Relaxed structures from a DFT study of these cases:
- a regular Si-Si bond with added 2 H near the interface of SiO2 on Si0.75Ge0.25(001) strained to Si
- a regular Si-Si bond near the interface of SiO2 on Si0.75Ge0.25(001) strained to Si

They can include metastable forms and reference structures, such as a clean host or a free molecule. Learned potentials proposed many of the starting structures, and made any amorphous part.

A periodic cell (Ge20H8O69Si113, charge +2), relaxed in r2SCAN:
210
Lattice="10.8886 0 0 0 10.8886 0 0.5327 0.1803 30.2467" pbc="T T T"
O 2.821 8.206 0.145
O 8.338 2.717 0.243
Si 4.403 4.13 0.631
Si 1.662 7.114 0.587
Si 3.941 9.329 0.616
Si 1.281 1.294 0.703
Si 9.144 9.109 0.741
Si 7.256 1.576 0.751
Si 9.451 3.787 0.829
Si 7.457 7.383 0.752
Si 2.816 5.428 1.84
Si 5.586 8.213 1.93
Si 2.83 0.049 1.956
Si 5.689 2.781 2.04
Si 8.329 5.532 1.957
Si 0.102 8.214 1.958
Si 8.297 10.859 2.086
Si 0.056 2.623 2.175
Si 4.212 6.785 3.247
Si 4.223 1.412 3.308
Si 1.51 4.083 3.312
Si 1.48 9.562 3.331
Si 7.009 4.158 3.385
Si 9.709 6.813 3.363
Si 6.859 9.559 3.395
Si 9.623 1.285 3.508
Si 2.881 8.181 4.64
Si 2.888 2.769 4.694
Ge 0.148 5.42 4.749
Ge 5.543 5.454 4.728
Si 8.306 8.195 4.694
Ge 5.515 0.031 4.773
Si 8.321 2.764 4.767
Ge 0.135 10.827 4.828
Ge 1.535 1.401 6.134
Si 4.203 4.084 6.139
Ge 1.548 6.841 6.115
Ge 6.956 6.845 6.128
Si 4.166 9.507 6.125
Ge 6.941 1.415 6.16
Si 9.674 4.066 6.165
Si 9.621 9.482 6.174
Si 0.14 2.729 7.538
Si 5.56 2.764 7.533
Si 8.315 5.437 7.505
Si 2.882 5.451 7.522
Si 5.556 8.199 7.51
Si 11.016 8.159 7.514
Si 2.86 10.88 7.517
Si 8.304 10.89 7.527
Si 4.205 1.385 8.859
Si 9.652 1.372 8.895
Si 1.528 4.069 8.873
Si 6.962 4.09 8.883
Si 4.218 6.834 8.89
Si 9.664 6.798 8.866
Si 1.491 9.519 8.868
Si 6.932 9.537 8.878
Ge 11.019 5.405 10.246
Si 8.308 8.167 10.208
Si 2.896 2.74 10.253
Si 8.314 2.748 10.268
Ge 5.588 5.447 10.274
Si 2.863 8.203 10.251
Ge 5.548 10.914 10.258
Ge 11.006 10.86 10.275
Ge 1.53 6.79 11.648
Si 9.614 9.474 11.632
Ge 1.546 1.365 11.661
Ge 6.924 1.414 11.694
Si 4.234 4.07 11.668
Si 9.666 4.068 11.674
Ge 6.993 6.836 11.69
Si 4.185 9.563 11.656
Si 11.059 2.735 13.014
Si 2.934 5.438 13.042
Si 10.942 8.087 12.986
Si 5.569 8.247 12.988
Si 8.265 10.828 12.996
Si 5.556 2.786 13.132
Si 8.357 5.427 13.08
Si 2.877 10.891 13.108
Si 9.648 1.322 14.26
Si 1.45 9.396 14.287
Si 1.555 4.076 14.37
Si 4.282 6.888 14.356
Si 6.904 9.532 14.426
Si 4.197 1.42 14.519
Si 6.976 4.148 14.48
Si 9.659 6.792 14.494
Si 10.846 10.655 15.522
Si 8.361 2.668 15.698
Si 2.802 8.107 15.713
Ge 11.131 5.429 15.817
Ge 5.786 5.755 15.83
Si 8.244 8.173 15.802
Si 3.023 2.977 15.865
Ge 5.559 10.915 15.9
O 1.1 0.707 16.471
H 1.888 0.212 16.814
Si 10.062 3.65 16.946
Si 4.254 4.542 17.011
Si 7.35 1.091 17.091
Si 3.977 9.566 17.076
Si 9.421 9.672 17.068
Si 1.874 6.507 17.186
O 2.321 2.567 17.38
Si 0.784 2.078 17.495
Ge 6.921 7.18 17.53
O 3.093 5.513 17.69
O 8.418 10.872 17.652
H 3.02 10.522 17.755
O 5.162 3.701 18.119
H 9.693 3.943 18.35
O 10.092 8.935 18.361
O 1.16 7.136 18.506
O 7.101 1.943 18.683
Si 5.334 8.576 18.654
O 11.18 1.304 18.811
Si 6.34 3.447 19.158
O 7.556 4.493 19.189
O 9.599 6.424 19.2
Si 10.677 7.652 19.186
H 7.784 1.634 19.335
Si 8.018 6.07 19.421
O 5.9 9.896 19.472
O 4.741 7.551 19.783
Si 10.835 1.3 20.398
O 9.198 1.201 20.639
O 5.735 3.152 20.584
O 11.038 8.178 20.663
O 4.575 0.829 20.983
O 0.535 2.67 20.968
O 7.734 6.361 20.991
Si 5.566 10.444 20.976
O 0.598 10.838 20.996
O 3.148 2.986 21.218
Si 4.527 7.689 21.399
Si 4.606 2.375 21.475
Si 10.87 9.467 21.629
O 6.963 10.976 21.569
O 1.526 5.013 21.657
O 3.003 7.287 21.719
Si 8.526 0.267 21.847
Si 1.697 3.398 21.839
O 4.877 9.231 21.79
O 9.271 9.723 21.801
O 5.504 6.704 22.205
Si 6.994 6.13 22.437
Si 2.291 6.109 22.579
O 6.948 4.554 22.829
O 5.142 2.564 22.979
O 0.711 9.213 23.025
O 8.744 0.986 23.254
O 1.48 2.857 23.332
O 3.441 5.27 23.344
O 7.685 6.97 23.622
O 1.317 6.751 23.677
Si 6.167 3.516 23.821
H 1.925 3.261 24.088
Si 0.627 8.111 24.213
O 9.983 7.776 24.493
O 7.171 2.553 24.628
Si 8.082 1.217 24.722
O 5.321 4.39 24.879
Si 3.894 5.141 24.889
Si 8.562 7.227 24.968
O 7.196 10.794 25.108
O 2.727 4.211 25.531
O 1.335 8.679 25.519
O 4.021 6.598 25.551
O 9.307 1.471 25.732
O 8.718 5.816 25.752
O 7.929 8.369 25.926
O 5.417 8.854 25.93
Si 6.864 9.573 26.145
H 2.826 10.639 26.095
O 0.74 2.711 26.39
Si 4.525 7.689 26.647
Si 2.137 9.482 26.677
Si 2.017 3.587 26.85
Si 10.138 2.255 26.876
O 9.333 3.623 27.226
Si 8.955 5.202 27.238
O 3.232 8.428 27.282
O 3.101 2.641 27.575
O 5.261 4.189 27.644
O 6.913 10.226 27.628
O 5.39 6.866 27.75
O 1.62 4.821 27.8
O 1.091 9.996 27.796
O 10.167 6.048 27.932
O 5.365 1.482 27.964
O 10.321 1.202 28.097
O 7.583 5.385 28.06
Si 4.554 2.85 28.249
Si 6.001 5.477 28.327
Si 6.147 0.267 28.711
Si 0.574 5.559 28.783
Si 11.003 10.793 28.807
O 9.902 9.76 29.409
O 1.375 6.764 29.504
O 5.101 10.22 29.524
H 7.708 7.332 29.563
O 7.221 0.959 29.692
O 4.412 3.142 29.838
O 10.928 4.474 29.846
O 5.746 5.398 29.933
H 2.341 2.414 29.959
O 0.925 0.374 30.12

A periodic cell (Ge20H8O69Si113, charge +1, net moment 1 μB), relaxed in r2SCAN:
210
Lattice="10.8886 0 0 0 10.8886 0 0.5327 0.1803 30.2467" pbc="T T T"
O 2.835 8.209 0.14
O 8.349 2.727 0.227
Si 4.42 4.114 0.627
Si 1.677 7.113 0.576
Si 3.946 9.333 0.63
Si 1.305 1.284 0.689
Si 7.275 1.58 0.74
Si 7.476 7.392 0.744
Si 9.165 9.113 0.739
Si 9.465 3.796 0.811
Si 2.839 5.432 1.825
Si 8.351 5.541 1.946
Si 0.126 8.221 1.95
Si 5.608 8.223 1.923
Si 2.849 0.057 1.963
Si 5.715 2.782 2.036
Si 0.08 2.63 2.147
Si 8.325 10.871 2.075
Si 4.237 6.794 3.236
Si 4.251 1.42 3.301
Si 1.533 4.091 3.29
Si 1.5 9.572 3.331
Si 7.035 4.169 3.375
Si 9.735 6.822 3.35
Si 6.886 9.572 3.382
Si 9.653 1.301 3.495
Si 2.914 8.197 4.631
Si 2.922 2.79 4.673
Ge 0.183 5.436 4.73
Ge 5.577 5.474 4.718
Si 8.34 8.214 4.677
Ge 5.552 0.048 4.762
Si 8.357 2.784 4.755
Ge 0.169 10.854 4.823
Ge 1.582 1.432 6.119
Ge 6.979 1.433 6.144
Si 4.235 4.102 6.123
Ge 1.58 6.857 6.099
Ge 6.995 6.869 6.112
Si 4.207 9.527 6.113
Si 9.714 4.089 6.151
Si 9.654 9.502 6.158
Si 0.196 2.768 7.522
Si 5.601 2.787 7.513
Si 2.921 5.476 7.504
Si 8.362 5.47 7.488
Si 0.167 8.186 7.495
Si 5.606 8.229 7.496
Si 2.913 10.916 7.499
Si 8.347 10.914 7.511
Si 7.007 4.118 8.849
Si 1.537 9.558 8.831
Si 4.263 1.41 8.854
Si 9.713 1.401 8.857
Si 1.573 4.114 8.875
Si 9.707 6.833 8.857
Si 4.263 6.861 8.859
Si 6.983 9.564 8.871
Si 2.954 2.778 10.236
Si 8.385 2.786 10.213
Ge 5.64 5.481 10.237
Si 8.363 8.204 10.212
Si 2.918 8.253 10.202
Ge 11.057 10.893 10.244
Ge 0.18 5.467 10.253
Ge 5.622 10.948 10.261
Ge 1.597 1.397 11.623
Si 4.302 4.112 11.643
Si 9.699 4.107 11.647
Ge 1.579 6.895 11.628
Si 9.681 9.524 11.63
Si 4.241 9.579 11.63
Ge 7.048 1.45 11.661
Ge 7.031 6.861 11.668
Si 11.096 2.763 12.961
Si 2.989 5.522 12.97
Si 11.017 8.189 13.02
Si 5.621 8.266 12.978
Si 8.366 10.877 13.016
Si 5.683 2.829 13.06
Si 8.387 5.46 13.065
Si 2.934 10.921 13.057
Si 1.594 4.155 14.234
Si 9.755 1.378 14.304
Si 4.336 1.431 14.367
Si 4.323 6.91 14.351
Si 1.525 9.511 14.357
Si 6.961 9.564 14.395
Si 7.045 4.161 14.497
Si 9.695 6.841 14.451
Si 3.121 3.009 15.518
Si 8.449 2.69 15.733
Ge 0.278 5.455 15.72
Si 2.875 8.165 15.722
Si 10.988 10.806 15.67
Ge 5.735 5.688 15.847
Si 8.297 8.212 15.784
Ge 5.655 10.981 15.837
O 1.217 0.901 16.686
H 2.044 0.431 16.978
Si 10.156 3.724 16.956
Si 4.127 4.469 17.019
Si 4.082 9.645 17.043
Si 1.838 6.557 17.108
Si 9.439 9.74 17.096
Si 7.351 1.174 17.152
Ge 6.923 7.17 17.478
O 2.978 5.489 17.613
O 8.369 10.866 17.633
H 3.13 10.594 17.74
Si 0.752 2.152 17.814
O 4.966 3.813 18.245
H 9.724 4.15 18.302
O 2.206 2.524 18.41
O 1.095 7.147 18.432
O 10.038 8.948 18.396
O 6.845 1.972 18.48
Si 5.377 8.587 18.635
O 10.741 1.285 18.84
Si 6.278 3.367 19.076
O 7.476 4.469 19.108
O 9.549 6.403 19.164
Si 10.621 7.629 19.155
H 2.43 2.655 19.346
Si 7.964 6.017 19.363
O 5.981 9.826 19.544
O 4.694 7.541 19.707
Si 10.666 1.224 20.458
O 5.733 3.125 20.563
O 11.007 8.09 20.651
O 9.109 1.159 20.89
O 7.703 6.314 20.948
O 0.521 10.753 20.938
O 4.592 0.783 20.973
O 0.528 2.552 20.977
Si 5.552 10.375 21.021
O 3.117 2.903 21.123
Si 4.461 7.636 21.32
Si 4.617 2.34 21.42
O 2.949 7.168 21.631
Si 10.826 9.387 21.601
O 1.482 4.892 21.704
Si 1.685 3.28 21.844
O 4.737 9.179 21.753
O 9.23 9.602 21.833
O 6.888 10.81 21.801
Si 8.464 0.134 21.981
O 5.462 6.68 22.138
Si 6.951 6.104 22.38
Si 2.261 6.034 22.557
O 6.904 4.537 22.807
O 5.07 2.564 22.953
O 0.713 9.16 22.986
O 1.573 2.699 23.333
O 3.435 5.236 23.333
O 8.76 0.767 23.422
O 7.629 6.939 23.588
O 1.304 6.702 23.66
Si 6.13 3.487 23.781
H 1.982 3.151 24.082
Si 0.599 8.065 24.172
O 9.948 7.741 24.431
O 7.153 2.519 24.561
Si 8.025 1.176 24.794
O 5.303 4.344 24.876
Si 3.88 5.1 24.876
Si 8.522 7.212 24.916
O 7.071 10.819 25.22
O 2.707 4.169 25.512
O 1.276 8.63 25.503
O 3.999 6.55 25.559
O 8.704 5.818 25.734
O 9.216 1.476 25.838
O 7.897 8.363 25.877
O 5.374 8.817 25.969
H 2.81 10.571 26.033
Si 6.818 9.537 26.184
O 0.718 2.693 26.405
Si 2.096 9.443 26.639
Si 4.476 7.646 26.659
Si 2.006 3.568 26.844
Si 10.114 2.266 26.92
Si 8.956 5.232 27.226
O 9.34 3.655 27.254
O 3.168 8.38 27.271
O 3.105 2.638 27.574
O 5.288 4.165 27.642
O 1.067 10.012 27.749
O 6.901 10.143 27.688
O 1.618 4.82 27.777
O 5.338 6.839 27.774
O 5.375 1.462 27.949
O 10.175 6.079 27.911
O 7.583 5.425 28.046
O 10.328 1.23 28.151
Si 4.566 2.832 28.241
Si 6.002 5.465 28.326
Si 6.149 0.253 28.721
Si 0.58 5.572 28.761
Si 11.016 10.795 28.805
O 9.919 9.758 29.405
O 1.391 6.765 29.489
O 5.081 10.248 29.544
H 7.728 7.343 29.556
O 7.23 0.962 29.684
O 4.43 3.124 29.831
O 10.927 4.487 29.82
H 2.354 2.396 29.932
O 5.772 5.376 29.933
O 0.973 0.34 30.109

A periodic cell (Ge20H8O69Si113, charge +2), relaxed in HSE06:
210
Lattice="10.8886 0 0 0 10.8886 0 0.5327 0.1803 30.2467" pbc="T T T"
O 2.833 8.202 0.18
O 8.334 2.726 0.272
Si 4.418 4.138 0.637
Si 1.676 7.108 0.609
Si 3.952 9.325 0.644
Si 1.298 1.277 0.713
Si 7.26 1.579 0.77
Si 9.455 3.789 0.847
Si 7.472 7.389 0.778
Si 9.161 9.118 0.757
Si 2.833 5.431 1.858
Si 2.835 0.04 1.98
Si 8.334 5.533 1.979
Si 0.109 8.211 1.972
Si 5.597 8.211 1.951
Si 5.688 2.781 2.054
Si 8.302 10.862 2.099
Si 0.062 2.611 2.176
Si 4.22 1.414 3.321
Si 1.514 4.077 3.312
Si 4.217 6.789 3.265
Si 1.481 9.559 3.348
Si 7.007 4.161 3.397
Si 9.711 6.818 3.377
Si 6.864 9.561 3.407
Si 9.623 1.29 3.518
Si 2.881 2.768 4.702
Ge 5.542 5.456 4.743
Si 2.882 8.182 4.653
Si 8.307 8.199 4.703
Ge 5.514 0.032 4.781
Si 8.32 2.769 4.773
Ge 0.149 5.416 4.751
Ge 0.132 10.831 4.837
Ge 1.524 1.407 6.148
Si 4.191 4.085 6.144
Ge 1.543 6.84 6.119
Ge 6.953 6.854 6.139
Si 4.162 9.511 6.135
Ge 6.936 1.42 6.163
Si 9.667 4.072 6.172
Si 9.615 9.488 6.181
Si 5.545 2.765 7.529
Si 2.871 5.45 7.525
Si 8.309 5.441 7.512
Si 5.549 8.206 7.521
Si 11.008 8.162 7.512
Si 2.849 10.878 7.523
Si 8.297 10.896 7.529
Si 11.014 2.74 7.552
Si 4.189 1.389 8.854
Si 9.63 1.383 8.901
Si 1.513 4.085 8.885
Si 6.939 4.093 8.872
Si 4.205 6.832 8.887
Si 9.654 6.811 8.866
Si 1.481 9.512 8.869
Si 6.927 9.549 8.882
Si 2.884 2.747 10.246
Si 8.301 8.178 10.208
Si 8.272 2.756 10.262
Ge 5.571 5.446 10.272
Ge 11.005 5.432 10.259
Si 2.851 8.189 10.25
Ge 5.535 10.925 10.254
Ge 10.991 10.861 10.263
Ge 1.531 1.371 11.64
Si 9.614 4.094 11.647
Si 4.181 9.548 11.634
Si 9.596 9.494 11.633
Ge 6.879 1.438 11.71
Si 4.213 4.072 11.673
Ge 1.515 6.81 11.685
Ge 6.972 6.845 11.675
Si 10.983 2.728 12.945
Si 10.942 8.147 13.011
Si 5.563 8.245 12.988
Si 8.22 10.836 12.977
Si 2.91 5.413 13.063
Si 8.32 5.449 13.078
Si 2.874 10.876 13.061
Si 5.506 2.806 13.173
Si 9.602 1.329 14.214
Si 1.479 4.024 14.321
Si 1.449 9.472 14.319
Si 4.268 6.88 14.352
Si 6.894 9.537 14.422
Si 4.199 1.329 14.514
Si 6.967 4.155 14.503
Si 9.637 6.834 14.466
Si 10.981 10.895 15.545
Si 8.369 2.667 15.685
Si 2.857 8.19 15.686
Si 2.525 2.46 15.764
Ge 11.054 5.39 15.753
Ge 5.872 5.884 15.842
Si 8.348 8.304 15.797
Ge 5.606 10.908 15.925
H 3.841 3.703 16.035
O 1.147 1.228 16.187
Si 9.989 3.702 17.018
Si 1.711 6.65 17.015
Si 4.386 4.658 17.073
Si 3.969 9.629 17.12
Si 9.523 9.856 17.084
Si 7.33 1.183 17.156
O 2.28 2.791 17.419
Ge 7.011 7.307 17.539
Si 0.754 2.179 17.559
O 8.435 10.956 17.643
O 3.003 5.542 17.71
H 2.992 10.558 17.756
O 4.996 3.921 18.347
O 6.856 2.059 18.446
H 9.547 4.12 18.353
O 1.118 7.159 18.429
O 10.113 9.006 18.351
H 2.816 5.334 18.642
Si 5.353 8.621 18.653
O 0.352 1.203 18.757
Si 6.35 3.424 19.135
O 7.499 4.565 19.124
O 9.597 6.49 19.201
Si 10.664 7.717 19.172
Si 8.018 6.094 19.423
O 5.937 9.915 19.469
O 4.779 7.562 19.771
Si 10.965 1.272 20.376
O 5.859 3.142 20.615
O 11.111 8.206 20.631
O 9.384 1.235 20.742
O 0.737 2.667 20.809
O 4.671 0.827 21.037
O 7.784 6.347 21.004
Si 5.671 10.456 20.984
O 0.758 10.826 20.981
O 3.29 3.018 21.219
Si 4.6 7.705 21.397
Si 4.734 2.377 21.494
O 7.085 10.941 21.55
O 1.652 5.022 21.576
Si 10.98 9.486 21.622
O 3.075 7.3 21.719
Si 1.814 3.403 21.771
O 4.977 9.231 21.788
O 9.396 9.757 21.821
Si 8.634 0.295 21.857
O 5.559 6.7 22.193
Si 7.048 6.135 22.452
Si 2.354 6.115 22.56
O 7.001 4.575 22.884
O 5.224 2.565 23.01
O 0.811 9.196 23.015
O 1.504 2.87 23.248
O 8.763 0.979 23.294
O 3.478 5.281 23.355
O 1.329 6.727 23.626
O 7.731 6.993 23.626
Si 6.221 3.528 23.86
H 1.914 3.256 24.029
Si 0.677 8.094 24.194
O 10.031 7.791 24.485
O 7.223 2.576 24.678
Si 8.107 1.223 24.751
O 5.34 4.387 24.902
Si 3.918 5.141 24.902
Si 8.608 7.254 24.969
O 7.201 10.82 25.152
O 2.738 4.225 25.534
O 1.393 8.633 25.507
O 4.048 6.596 25.565
O 9.335 1.461 25.761
O 8.762 5.85 25.765
O 7.977 8.403 25.92
O 5.458 8.838 25.949
H 2.827 10.631 26.089
Si 6.891 9.581 26.165
O 0.767 2.709 26.389
Si 4.553 7.683 26.661
Si 2.155 9.464 26.671
Si 10.169 2.258 26.886
Si 2.037 3.591 26.851
O 9.372 3.635 27.222
Si 8.987 5.213 27.241
O 3.264 8.433 27.287
O 3.128 2.655 27.575
O 5.306 4.173 27.662
O 6.917 10.218 27.656
O 1.626 4.806 27.817
O 5.405 6.85 27.764
O 1.087 9.969 27.774
O 5.366 1.474 27.999
O 10.191 6.052 27.952
O 10.364 1.208 28.107
O 7.612 5.389 28.058
Si 4.573 2.853 28.263
Si 6.032 5.468 28.337
Si 6.156 0.262 28.737
Si 0.591 5.552 28.803
Si 11.032 10.784 28.802
O 9.928 9.77 29.429
O 1.402 6.744 29.528
H 7.725 7.328 29.593
O 5.12 10.219 29.562
O 7.227 0.961 29.714
O 4.409 3.163 29.845
O 10.93 4.482 29.871
O 5.779 5.39 29.942
H 2.381 2.407 29.993
O 0.98 0.356 30.1

A periodic cell (Ge20H8O69Si113, charge +2), relaxed in HSE06:
210
Lattice="10.8886 0 0 0 10.8886 0 0.5327 0.1803 30.2467" pbc="T T T"
O 2.82 8.19 0.18
O 8.324 2.714 0.278
Si 4.404 4.12 0.645
Si 1.661 7.096 0.607
Si 3.937 9.313 0.649
Si 1.284 1.27 0.717
Si 7.249 1.566 0.773
Si 7.462 7.377 0.787
Si 9.15 9.105 0.766
Si 9.442 3.78 0.851
Si 2.822 5.421 1.861
Si 2.822 0.032 1.983
Si 8.327 5.524 1.988
Si 0.101 8.2 1.976
Si 5.587 8.204 1.957
Si 5.681 2.769 2.059
Si 8.294 10.853 2.104
Si 0.057 2.609 2.181
Si 4.214 1.404 3.326
Si 1.511 4.071 3.321
Si 4.21 6.78 3.268
Si 7.002 4.149 3.402
Si 9.707 6.809 3.384
Si 1.474 9.549 3.352
Si 6.859 9.553 3.413
Si 9.619 1.283 3.52
Si 2.885 2.765 4.711
Ge 5.541 5.449 4.745
Si 2.881 8.176 4.656
Si 8.307 8.194 4.71
Si 8.32 2.762 4.777
Ge 0.151 5.412 4.759
Ge 0.13 10.824 4.84
Ge 5.513 10.916 4.786
Ge 1.528 1.4 6.147
Ge 1.547 6.837 6.127
Ge 6.954 6.845 6.142
Si 4.163 9.505 6.138
Ge 6.94 1.414 6.169
Si 4.2 4.083 6.156
Si 9.671 4.064 6.176
Si 9.617 9.482 6.19
Si 5.56 2.764 7.542
Si 8.316 5.437 7.514
Si 2.883 5.455 7.536
Si 5.555 8.203 7.521
Si 11.015 8.159 7.523
Si 2.856 10.877 7.526
Si 8.304 10.894 7.538
Si 0.137 2.734 7.551
Si 4.198 1.387 8.858
Si 9.648 1.379 8.905
Si 1.528 4.079 8.882
Si 6.963 4.09 8.887
Si 4.216 6.843 8.902
Si 9.662 6.801 8.871
Si 1.49 9.517 8.877
Si 6.931 9.542 8.884
Si 2.898 2.749 10.249
Si 8.311 8.175 10.207
Si 8.315 2.759 10.278
Ge 11.02 5.418 10.257
Ge 5.589 5.451 10.273
Si 2.865 8.212 10.268
Ge 5.54 10.919 10.255
Ge 11.005 10.865 10.278
Si 9.608 9.486 11.635
Ge 1.55 1.379 11.652
Ge 6.911 1.423 11.688
Si 4.231 4.077 11.67
Si 9.672 4.079 11.685
Ge 1.521 6.81 11.67
Ge 6.992 6.842 11.681
Si 4.183 9.579 11.671
Si 11.038 2.708 13.015
Si 10.954 8.136 13.007
Si 5.571 8.246 12.983
Si 8.239 10.831 12.977
Si 5.561 2.812 13.134
Si 2.931 5.437 13.05
Si 8.363 5.45 13.076
Si 2.876 10.924 13.113
Si 9.626 1.294 14.24
Si 1.44 9.473 14.31
Si 1.531 4.07 14.367
Si 4.278 6.888 14.352
Si 6.894 9.533 14.411
Si 4.236 1.418 14.526
Si 7.014 4.141 14.471
Si 9.651 6.835 14.486
Si 10.936 10.801 15.589
Si 8.387 2.654 15.684
Si 2.846 8.2 15.67
Si 3.044 3.007 15.841
Ge 11.086 5.405 15.791
Ge 5.858 5.802 15.8
Si 8.286 8.251 15.805
Ge 5.611 10.926 15.893
O 1.074 1.004 16.318
Si 10.03 3.674 17.005
Si 4.33 4.586 16.983
Si 7.324 1.169 17.142
Si 1.745 6.675 17.052
Si 3.976 9.646 17.082
Si 9.45 9.782 17.09
Si 0.673 2.013 17.504
O 2.298 2.618 17.546
Ge 6.962 7.218 17.528
O 8.403 10.93 17.645
O 3.102 5.681 17.753
H 3.022 10.556 17.776
O 4.959 3.915 18.322
O 6.805 2.028 18.427
H 2.8 2.803 18.354
H 9.612 4.048 18.364
O 1.109 7.213 18.435
O 10.023 8.967 18.39
H 3.454 6.117 18.561
Si 5.316 8.572 18.607
O 11.16 1.204 18.816
Si 6.311 3.401 19.106
O 7.491 4.51 19.111
O 9.591 6.429 19.18
Si 10.627 7.686 19.18
Si 8.012 6.04 19.408
O 5.931 9.815 19.479
O 4.619 7.511 19.685
Si 10.874 1.223 20.422
O 5.804 3.112 20.582
O 11.053 8.147 20.654
O 9.29 1.16 20.762
O 0.646 2.598 20.91
O 4.644 0.782 20.987
O 7.775 6.301 20.99
Si 5.614 10.383 20.973
O 0.68 10.772 21.002
O 3.225 2.944 21.123
Si 4.5 7.641 21.332
Si 4.684 2.334 21.45
Si 10.921 9.426 21.645
O 7.01 10.839 21.606
O 1.579 4.927 21.662
O 2.991 7.21 21.683
O 4.855 9.169 21.734
Si 1.785 3.315 21.806
Si 8.564 0.212 21.885
O 9.335 9.681 21.854
O 5.51 6.654 22.083
Si 6.99 6.096 22.413
Si 2.302 6.051 22.585
O 6.93 4.538 22.847
O 5.144 2.542 22.974
O 0.773 9.144 23.03
O 8.726 0.912 23.309
O 1.623 2.731 23.286
O 3.468 5.258 23.362
O 7.629 6.949 23.619
O 1.306 6.683 23.665
Si 6.16 3.489 23.828
H 1.995 3.169 24.059
Si 0.614 8.041 24.206
O 9.957 7.726 24.423
O 7.169 2.534 24.631
Si 8.062 1.193 24.754
O 5.305 4.336 24.899
Si 3.894 5.109 24.912
Si 8.537 7.214 24.945
O 7.153 10.799 25.169
O 2.709 4.195 25.536
O 1.276 8.576 25.549
O 4.033 6.561 25.575
O 9.286 1.46 25.763
O 8.71 5.821 25.757
O 7.932 8.374 25.899
O 5.415 8.82 25.968
H 2.765 10.564 26.028
Si 6.853 9.555 26.176
O 0.734 2.691 26.403
Si 4.514 7.659 26.672
Si 2.095 9.424 26.663
Si 10.13 2.245 26.891
Si 2.008 3.57 26.86
O 9.337 3.623 27.226
Si 8.955 5.201 27.238
O 3.209 8.397 27.277
O 3.105 2.64 27.583
O 5.283 4.161 27.667
O 6.897 10.19 27.667
O 1.605 4.794 27.817
O 5.367 6.837 27.782
O 1.069 9.973 27.784
O 10.169 6.039 27.935
O 5.351 1.459 28
O 10.321 1.19 28.108
O 7.586 5.388 28.062
Si 4.554 2.836 28.268
Si 6.006 5.456 28.345
Si 6.14 0.248 28.742
Si 0.567 5.544 28.797
Si 11.005 10.778 28.81
O 9.911 9.754 29.436
O 1.38 6.735 29.527
H 7.717 7.315 29.602
O 5.101 10.21 29.568
O 7.213 0.95 29.715
O 4.398 3.145 29.851
O 10.904 4.476 29.865
H 2.369 2.393 29.992
O 5.763 5.374 29.95
O 0.948 0.36 30.107
